[HSE06@PBE] Ge2SSe, sheet, +2% in-plane uniaxial strain perpendicular to the shortest lattice vector, other dimensions fixed: electron affinity = 3.05 eV
[SCAN] SnBaCO (P3m1, no. 156) (remark: doubtful: it includes the strain energy of another functional's geometry): E_f = -0.73 eV per atom
[HSE06] Cr2CuSe4 (Fd-3m, no. 227): calculated bandgap = 0.00 eV [experiment: band gap 0 eV (spinel, metallic, no gap)]
[PBE] WN (P63/mmc, no. 194), +3% equibiaxial strain in (0001): DOS within ~0.2 eV of EF = 0.352 states/eV per atom, E(ε) − E(0) = 38.97 meV atom⁻¹, ⟨σ∥⟩ (tension positive) = 19.72 GPa
[SevenNet-0 (machine-learned potential)] Ni5IrFe2 (I4/mmm, no. 139): K0 = 166 GPa
[LDA] Heusler InFeCo2 (Fm-3m, no. 225) (remark: doubtful): DOS within ~0.2 eV of EF = 0.400 states/eV per atom, spin polarization ratio near the Fermi energy = 9.64 %
[PBE] MoTe2, sheet, strained +2.4% along both in-plane axes (remark: without LO-TO splitting): highest optical phonon frequency at Γ = 281 cm⁻¹
[PBE] Ga4TeSe3 (P3m1, no. 156): conduction-band effective mass = 0.09 m_0
[PBEsol] ZrSiO4 (Cmmm, no. 65), at 5 GPa: conduction-band effective mass = 0.59 m_0
[SevenNet-l3i5 (machine-learned potential)] ZrHfN2 (Cm, no. 8): E_f = -1.76 eV per atom
[WC] HgPbAsBr (R3m, no. 160): calculated bandgap = 1.01 eV
[PBE] NiCuF4 (Cmmm, no. 65), [100] axis strained uniaxially by +3% (remark: doubtful): cell length a = 6.852 Å, b = 6.752 Å, c-axis lattice parameter = 3.081 Å, ρ_calc = 4.619 g/cc, average distance from each atom to its closest neighbor = 2.032 Å, shortest F–X distance (X in the first shell) = 2.017 Å
[PBEsol] LuS (P63/mmc): DOS within ~0.2 eV of EF = 0.587 states/eV per atom, average Fermi velocity = 4.661 10⁵ m/s
[LAK] CdSnSTe (R3m, no. 160) (remark: doubtful: it includes the strain energy of another functional's geometry): E_f = -0.35 eV per atom
[PW91] Ga2Al3Sb5 (I-4m2), at 6 GPa: conduction-band effective mass = 0.29 m_0
[MACE-MPA-0 (machine-learned potential)] In2ScYN4 (P2/m, no. 10): atomic volume = 13.1 Å³/atom